First-principles data

Co0.25Ga1.75O3 (C2/m), random-alloy phase | DFT (r2SCAN) | average magnitude of the local Co spin moment (atomic spheres): 1.82 μB
Gd0.5Y0.5TaO4 (C2/c), random alloy | DFT (r2SCAN) | average magnitude of the local Gd spin moment (atomic spheres): 6.87 μB
V0.267Ta0.733Ru (P4/mmm), random-alloy phase | DFT (r2SCAN) | average magnitude of the local V spin moment (atomic spheres): 0.33 μB
ScMn0.5Ru1.5 (P63/mmc), random-alloy phase | DFT (r2SCAN) | average magnitude of the local Sc spin moment (atomic spheres): 0.07 μB | average magnitude of the local Ru spin moment (atomic spheres): 0.13 μB | average magnitude of the local Mn spin moment (atomic spheres): 3.27 μB
Mg0.375Ni0.625O (Fm-3m), random-alloy phase | r2SCAN+U | average magnitude of the local Ni spin moment (atomic spheres): 1.67 μB
La1.75Gd0.25CuO4 (I4/mmm), random-alloy phase | DFT (r2SCAN) | average magnitude of the local Gd spin moment (atomic spheres): 6.85 μB | average magnitude of the local Cu spin moment (atomic spheres): 0.48 μB
CoZr0.5Sn1.5 (I4/mcm), random-alloy phase | DFT (r2SCAN) | average magnitude of the local Co spin moment (atomic spheres): 0.73 μB
Ba5V1.25Cr3.75O14 (C2/m), random-alloy phase | r2SCAN+U (remark: The cell didn't keep the structure that is given, since the atoms of one kind of site moved 0.09 Å together, so its values are those of a distorted form) | average magnitude of the local Cr spin moment (atomic spheres): 1.95 μB | average magnitude of the local V spin moment (atomic spheres): 0.59 μB
Mn0.5Fe0.5B4 (Pnnm), random-alloy phase | DFT (r2SCAN) | average magnitude of the local Fe spin moment (atomic spheres): 0.11 μB | average magnitude of the local Mn spin moment (atomic spheres): 0.63 μB
Mn0.067B0.933N (P63/mmc), random-alloy phase | r2SCAN+rVV10 (remark: The cell didn't keep the structure that is given, since its atoms moved up to 1.2 Å from their sites and it was strained by 9%, so its values are those of a distorted form) | average magnitude of the local Mn spin moment (atomic spheres): 2.86 μB
Bi1.5Gd0.5Sn2O7 (Fd-3m), random-alloy phase | DFT (r2SCAN) (remark: The cell didn't keep the structure that is given, since the atoms of one kind of site moved 0.29 Å together, so its values are those of a distorted form) | average magnitude of the local Gd spin moment (atomic spheres): 6.85 μB
Sr0.5Ba1.5Ti6O13 (C2/m), random alloy | r2SCAN+U | average magnitude of the local Ti spin moment (atomic spheres): 0.17 μB
BaMo0.5Zr0.5(PO4)2 (P-1), random alloy | r2SCAN+U | average magnitude of the local Mo spin moment (atomic spheres): 1.11 μB
Fe0.5Ti1.5O3 (R-3c), random alloy | r2SCAN+U | average magnitude of the local Ti spin moment (atomic spheres): 0.42 μB | average magnitude of the local Fe spin moment (atomic spheres): 3.40 μB
Ca2RuSbO7 (Fd-3m), random-alloy phase | DFT (r2SCAN) | average magnitude of the local Ru spin moment (atomic spheres): 1.45 μB | average magnitude of the local O spin moment (atomic spheres): 0.06 μB
Y0.125Gd0.875AlO3 (Pnma), random-alloy phase | DFT (r2SCAN) | average magnitude of the local Gd spin moment (atomic spheres): 6.86 μB
Ni3Si0.25Fe0.75 (Pm-3m), random-alloy phase | DFT (r2SCAN) | average magnitude of the local Ni spin moment (atomic spheres): 0.70 μB | average magnitude of the local Fe spin moment (atomic spheres): 3.21 μB